Computed values

Ta3Si2 (space group P4/mbm, #127) by DFT (PBEsol) -> E_f -0.62 eV per atom
RhLiS2 (space group P-3m1, #164) by r2SCAN+D3(BJ) -> E_f -1.06 eV per atom
ZrLa3O (space group Pm-3m, #221) by SevenNet-l3i5 (machine-learned potential) -> E_f -1.00 eV per atom
YSc2N3 (space group P2_1/m, #11) by r2SCAN+rVV10 (remark: doubtful: it includes the strain energy of another functional's geometry) -> E_f -2.18 eV per atom
CuAuLa2Ge2 (space group P-6m2, #187) by LAK -> E_f -0.82 eV per atom
Ta2AlLaO8 (space group Imm2, #44) by vdW-DF-cx (remark: doubtful: it includes the strain energy of another functional's geometry) -> E_f -3.07 eV per atom
V2MgTe4 (space group C2/m, #12) by DFT (PBEsol) -> E_f -0.44 eV per atom
W4TaHf (space group Cmmm, #65) by HSE06 hybrid DFT -> E_f -0.01 eV per atom
InZn4La (space group Cmmm, #65) by PBEsol+D3(BJ) (remark: doubtful: it includes the strain energy of another functional's geometry) -> E_f -0.30 eV per atom
InCuSb (space group P2_1/m, #11) by DFT-LDA (remark: doubtful: it includes the strain energy of another functional's geometry) -> E_f 0.09 eV per atom
TiTa2Al2 (space group P4/mbm) by r2SCAN meta-GGA -> E_f -0.25 eV per atom
BiSb3Te6 (space group Cm, #8) by vdW-DF2 -> E_f -0.13 eV per atom
ScPb2TaO6 (space group Amm2) by DFT-LDA -> E_f -2.68 eV per atom
MgIn3O (space group Pm-3m) by DFT (PBEsol) -> E_f -0.22 eV per atom
ordered Rb0.5Na0.5LiTe (space group P4mm, #99) by DFT-LDA -> E_f -1.09 eV per atom
In6PAs5 (space group P-4m2, #115) by PET-MAD-S 1.6 (machine-learned potential) -> E_f -0.38 eV per atom